Ti2N [P42/mnm], F trapped at a vacancy of Ti, F next to 5 Ti and 2 N; PBEsol on rescaled r²SCAN geometries (remark: not checked against measurements); binding energy of interstitial F to the vacancy (positive if they attract, without zero-point energy): 1.35 eV; binding energy of interstitial F to the vacancy (positive if they attract, with zero-point energy from r2SCAN): 1.36 eV
monoclinic HfO2 [P21/c], vacancy–Sn complex (V(O)–Sn(Hf)), charge +1, spin 1/2, on the O site with 3 Hf at a mean 2.08 Å, about C1 symmetry, nucleus: Hf with 6 O at 2.01 to 2.21 Å, 3.38 Å from the atom with the most spin; PBEsol on HSE06 geometries (remark: this charge is never the stable one); net spin on the atom (in its Voronoi cell): 0.032 electrons
amorphous In-Ga-Zn oxide (In:Ga:Zn = 5:1:6), O atom (bonded to 3 In and 1 Zn; 3.24 Å from the defect) at an O vacancy (charge 0; the missing O was bonded to 2 In and 2 Zn; nearest metals Zn at 1.7 Å, In at 1.8 Å, In at 2.0 Å, Zn at 2.4 Å and Zn at 3.1 Å); r²SCAN (remark: such values missed their lab check; a learned potential made the glass); quadrupole coupling C_Q of ¹⁷O: -2.29 MHz; field-gradient asymmetry η: 0.37
Ni [Fm-3m], Cl trapped at a vacancy, ferromagnetic, Cl next to 12 Ni, including the vacancy's formation, Cl taken from Cl2 gas; r²SCAN on rescaled RPBE geometries (remark: not checked against measurements; this functional tends to overestimate metals' moments); solution energy (without zero-point energy): 2.39 eV; solution energy (with zero-point energy from RPBE): 2.40 eV
the aqueous oxidation of the Si-Si bond of Si(OH)-Si across the dimer of a nine-atom cage cut from Si(100) and capped with H (a cluster model of silicon) by H2O2, 3 further explicit waters, etchant at 1 mol/L, multistep oxidation; ωB97M-V/SMD//B3LYP-D4 (remark: this method missed its lab check); electronic energy of the reactant complex relative to the separated reactants: -39.2 kJ/mol; electronic energy of the first transition state relative to the separated reactants (Si-O forms and H transfer): 20.1 kJ/mol; electronic energy of the intermediate relative to the separated reactants (adduct): 16.8 kJ/mol; electronic energy of the second transition state relative to the separated reactants (Si-O forms, Si-Si breaks, O-O breaks and 2 H transfers): 37.9 kJ/mol; electronic energy of the product complex relative to the separated reactants: -549.0 kJ/mol
SiGe (F-43m) with Ga on 0.926% of the Ge sites (2.2×10²⁰ cm⁻³), ordered alloy, periodic array of neutral dopants, at the undoped r2SCAN lattice, no spin-orbit coupling; TASK on r²SCAN geometries (remark: not checked against measurements); band velocity relative to the undoped band's (corrected for the array's band folding, at the Fermi surface): 0.99; spectral weight kept by the unfolded band (at the Fermi surface): 95 %; share of the band on Ga (at the Fermi surface): 1.8 %; share of the band on the replaced atom before doping (at the Fermi surface): 0.6 %
OCH3-covered SiO2(101) in the α-cristobalite phase with an areal density of 4.9 OCH3/nm², reaction aniline → NHPh* + H* (by N-H scission, opening one of the surface's Si-O bonds), 1.63 nm² surface unit cell, gas-phase pressure of 10 Pa; transition-state theory on ωB97M-V//r²SCAN+rVV10 (remark: r2SCAN+rVV10 missed its lab check on sticking probabilities; with estimated vibrations); log10 of the rate constant of the reaction from the adsorbed state in s⁻¹ (250 °C): -10.0
amorphous In-Zn-O with In:Zn = 1:3, Zn atom (neighbours O at 1.90, 1.91 and 1.99 Å; H at 1.70 Å; nearest metal Zn at 2.78 Å; 1.7 Å from the defect) at an O vacancy holding two H (charge +1; as two H on metals; the missing O was bonded to 2 In and 2 Zn; nearest metals Zn at 1.8 Å, Zn at 2.4 Å, In at 2.5 Å, In at 2.6 Å and Zn at 2.7 Å); HSE06 on r²SCAN geometries (remark: a learned potential made the glass; the structure isn't a minimum in HSE06; the isotropic part lacks core polarization; this form is never the stable one in HSE06); isotropic ⁶⁷Zn hyperfine coupling: -73.6 MHz; principal ⁶⁷Zn hyperfine value (smallest in size): -60.3 MHz; principal ⁶⁷Zn hyperfine value (middle in size): -69.5 MHz; principal ⁶⁷Zn hyperfine value (largest in size): -90.9 MHz
cyclo[CH2CH2CH2CH2CHCH] adsorbed on Si-terminated C54-TiSi2(111); optB88-vdW//rev-vdW-DF2 (remark: the same calculation in rev-vdW-DF2 missed its lab check); adsorption energy (negative if bound): -0.86 eV; formation energy (against CH4(g) and H2(g)): 4.36 eV
two-atom system of uncharged Ar and Ta in free space, ΔE = E_pair − ΣE_atom, lowest electronic state identified; scalar-relativistic Hartree-Fock (remark: not checked against measurements); interaction energy (0.7 Å apart): 579.3 eV; interaction energy (0.8 Å apart): 357.9 eV; interaction energy (0.9 Å apart): 226.3 eV
InGaZnO4 [P2/m], vacancy–Si complex (V(In)–Si(Ga)), Ga and Zn ordered in rows, charge -1, spin 1/2, on the In site with 6 O at a mean 2.19 Å, about C1 symmetry, nucleus: In with 6 O at 2.13 to 2.23 Å, 5.1 Å from the atom with the most spin; DD-PBE0 on HSE06 geometries (remark: the isotropic part lacks core polarization); isotropic ¹¹⁵In hyperfine coupling a: -6.11 MHz; axial ¹¹⁵In hyperfine coupling b (A∥ = a + 2b): 0.21 MHz
antiparallel bilayer of SnS2 on ZrS2 with its upper layer shifted 1/6 of the cell's long diagonal from AbC CbA stacking, sites lettered from the bottom, anions in capitals, strained to a common lattice, AbC AcB is at 1/3; r²SCAN+rVV10 (remark: not checked against measurements); energy relative to AbC AcB stacking: 46.92 meV per unit cell; interlayer spacing between the facing atomic planes: 3.389 Å; electrostatic potential step (vacuum above minus below): 71.7 mV